Simulation summary

| Compound | Space group | Method | Remark | Result |
|---|---|---|---|---|
| ScZn3P3 | No. 194 | r2SCAN | has imaginary modes | maximum imaginary frequency in the phonon spectrum (given as negative) -17 cm-1; highest phonon frequency ω_max 420 cm-1; frequency of the uppermost LO branch as q → 0 398 cm-1 |
| Ba2CaCr2O6 | I4/mmm | r2SCAN+U | - | Ba-projected ⟨ωph⟩ 117 cm-1; Ca-projected ⟨ωph⟩ 211 cm-1; Cr-projected ⟨ωph⟩ 298 cm-1; O-projected ⟨ωph⟩ 371 cm-1 |
| CuSb2Xe4F20 | No. 82 | r2SCAN+rVV10 | - | rms thermal displacement of Cu atoms parallel to c at 298 K 0.111 Å; rms thermal displacement of Cu atoms normal to the c axis at 298 K 0.142 Å; rms thermal displacement of Sb atoms parallel to c at 298 K 0.132 Å; rms thermal displacement of Sb atoms normal to the c axis at 298 K 0.176 Å; rms thermal displacement of Xe atoms parallel to c at 298 K 0.154 Å; rms thermal displacement of Xe atoms normal to the c axis at 298 K 0.148 Å |
| cesium sulfamate | No. 14 | r2SCAN | - | frequency of the most intense IR-active phonon 1243 cm-1; IR intensity of the most intense mode 461 km/mol; total IR intensity 3747 km/mol; highest LO frequency of the IR-active modes 3443 cm-1 |